First-principles data

We ran DFT-PBEsol on a (110)-oriented surface of L10 NiCu (t$_{film}$ = 8.7 Å) (remark: doubtful) and found that its DOS near E$_F$ (about ±0.2 eV) is 1.464 states/eV per atom.
When a (100)-oriented surface of TiNbO$_4$ in I$\bar{4}$m2, tetragonal (t$_{film}$ = 7.8 Å) is calculated with DFT-PBEsol, the DOS near E$_F$ (about ±0.2 eV) is 0.186 states/eV per atom.
We ran DFT-PBEsol on a (0001) film of Ru (about 8 Å thick, with Fe for the outermost Ru) and found that its DOS near E$_F$ (about ±0.2 eV) is 1.407 states/eV per atom, its spin polarisation in the vicinity of the Fermi level is -43.70 % and its largest single-site spin moment (m$_{max}$) is 2.560 μB.
We ran DFT-PBEsol on a (110)-oriented surface of B2 nickel monoaluminide in Pm$\bar{3}$m, cubic (t$_{film}$ = 14.2 Å) and found that its DOS near E$_F$ (about ±0.2 eV) is 0.496 states/eV per atom.
When ordered Ge$_{1.5}$Si$_{1.5}$C in P3m1, trigonal is calculated with DFT-PBEsol, the DOS near E$_F$ (about ±0.2 eV) is 0.290 states/eV per atom.
We ran DFT-PBE on a (10$\bar{1}$0)-oriented surface of WTiC$_2$ in R$\bar{3}$m, rhombohedral (t$_{film}$ = 5.3 Å) and found that its DOS near E$_F$ (about ±0.2 eV) is 0.469 states/eV per atom.
We ran DFT-PBE on a (11$\bar{2}$0)-oriented surface of TaAl in R$\bar{3}$m, rhombohedral (t$_{film}$ = 8.8 Å) and found that its DOS near E$_F$ (about ±0.2 eV) is 0.734 states/eV per atom.
We ran WC on the (110) surface of YAlSi in Cmcm (11.1 Å film) and found that its DOS near E$_F$ (about ±0.2 eV) is 0.457 states/eV per atom.